With HSE06, we obtain for an As vacancy–Cl complex in the interface region of Al2O3 on the As-terminated (001) surface of In0.5Ga0.5As (d = 1.1 Å into In0.5Ga0.5As, interface 1: upper As-term. In0.5Ga0.5As(001)/Al2O3) (remark: one site in one model; includes a wider rearrangement of the stack; its depth differs with its charge; not checked against measurements) a binding energy with respect to atomic Cl (positive = exothermic binding), q = 0 → 0 of 3.74 eV.
With rev-vdW-DF2, we obtain for the SiH3–H bond-breaking step SiH4* → SiH3* + H* on Si-terminated NbSi2(10-12) with 3.9 N(CH3)2 nm⁻² preadsorbed (supercell area of 1.53 nm²) (remark: this method missed its lab check on clean surfaces' barriers; the layer rearranges into a higher form than its reference, and a lower one may exist; any barrier to entering the layer is left out) a saddle-point energy with respect to the gaseous reactant of -0.30 eV.
With optB88-vdW on rev-vdW-DF2 geometries, we obtain for an ordered monolayer of the thiol C12H10S (R-SH → RS* + ½ H2, R = biphenyl-4-yl) on bare RuAl(110) (remark: this kind of calculation missed its lab check; r2SCAN+rVV10's magnetism here may be an artefact; at one density or more, a ring has leant over, and binds through its carbons) a packing density with the lower energy per molecule (3.19 vs. 3.99) of 3.19 molecules/nm².
Calculations on the reactant complex of the gas-phase abstraction Cu(hfac)(vtms) + CH3 → Cu(Si(CH2)(CH3)2(CHCH2))(hfac) + CH4 (doublet; hfac: hexafluoroacetylacetonate, vtms: vinyltrimethylsilane, SiC5H12) with ωB97M-V//ωB97X-D3(BJ) (remark: not checked against measurements) yield a H − H(separated reactants) at 298 K of -28.3 kJ mol⁻¹.